{"formula": "hexagonal barium tin nitride Ba3SnN", "sg": "P6_3/mmc", "case": "neutral barium-site vacancy, 30-atom cell, from the pure elements", "xc": "DFT (PBEsol)", "ΔEf [eV]": 2.74}
{"formula": "orthorhombic Ag2GeS2Te(010) surface", "sg": "Imm2", "case": "17.8 Å film", "xc": "PBEsol+D3(BJ)", "remark": "doubtful: it includes the strain energy of another functional's geometry", "specific surface energy [J/m2]": 0.46}
{"formula": "monoclinic In2GeSiO7", "sg": "Cm", "case": "tin replacing indium, 1 in 6", "xc": "WC", "remark": "doubtful: it includes the strain energy of another functional's geometry", "substitution energy [eV]": 1.29}
{"formula": "tetragonal barium iridium arsenide BaIr2As2(100) surface", "sg": "I4/mmm", "case": "4.0 Å film", "xc": "optB88-vdW", "density of electronic states g(E) within roughly 0.2 eV on either side of the Fermi level [states/eV per atom]": 0.920}
{"formula": "cubic Ag4TeO4S", "sg": "P2_13", "xc": "r²SCAN+D3(BJ)-ATM", "formation energy [eV atom⁻¹]": -0.77}
{"formula": "orthorhombic magnesium ruthenium arsenide MgRuAs", "sg": "Pnma", "case": "neutral nitrogen at an interstitial site, 24-atom cell", "xc": "DFT-LDA", "density of electronic states g(E) within roughly 0.4 eV on either side of the Fermi level [states/eV per atom]": 0.427}
{"formula": "hexagonal yttrium scandium boride YScB4", "sg": "P6/mmm", "case": "calcium replacing yttrium, 1 in 9", "xc": "PET-OMat-S (machine-learned potential)", "substitution energy [eV]": 1.42}
{"formula": "cubic Os-Al compound OsAl", "sg": "Pm-3m", "xc": "DFT-LDA", "calculated Eg [eV]": 0.00, "expt.": "band gap = 0 eV (a metal, no gap)"}
{"formula": "PtNiCu2", "sg": "I4/mmm", "case": "neutral Cu vacancy, 32-atom cell", "xc": "DFT (PBEsol)", "spin polarization ratio near the Fermi energy [%]": -14.09, "maximum local spin moment [Bohr magnetons]": 0.254}
{"formula": "MgZnO2", "sg": "Pna21", "xc": "BEEF-vdW", "remark": "doubtful: it includes the strain energy of another functional's geometry", "formation energy [eV atom⁻¹]": -2.12}
{"formula": "tetragonal vanadium selenide V5Se4", "sg": "I4/m", "xc": "MACE-MPA-0 (machine-learned potential)", "volume [Å^3/atom]": 16.0}
{"formula": "orthorhombic scandium indium nitride Sc3InN4(100) surface", "sg": "Pmmn", "case": "8.0 Å film", "xc": "r2SCAN meta-GGA", "specific surface energy [J/m2]": 2.71}